Computed values

Q: What does r2SCAN meta-GGA give for Ru3Si2Th [P6/mmm] (+2% biaxial strain in the (11-20) plane)?
A: The lattice constant a is 5.706 Å, the lattice constant c is 3.631 Å, the density is 9.768 g/cm³, the mean distance to the nearest neighbour is 2.571 Å, the shortest distance from Th to its first shell of neighbours is 3.240 Å and the longest distance from Th to its first shell of neighbours is 3.631 Å.

Task: estimate the SevenNet-l3i5 (machine-learned potential) result for MnCoPd3Cu3 [Pmm2].
Answer: volume 13.7 Å³/atom

Task: estimate the GGA-PBE result for N3Nb2Zr [I4/mmm] (on the lattice of TiNb2N3).
Answer: density of states within about 0.2 eV of the Fermi level 0.401 states/eV per atom

Q: What does PBE+D3(BJ) give for 3R-MoSSe (+2% biaxial strain in the (0001) plane)?
A: The strain normal to the (0001) plane is -1.145 %.